crystal	method	remark	formation energy of the Rh vacancy [eV]	formation energy of the Rh self-interstitial [eV]
Rh self-diffusion along the Σ5 (310)[001] symmetric tilt grain boundary in fcc Rh	DFT-r2SCAN	this method missed its lab check	1.35	1.10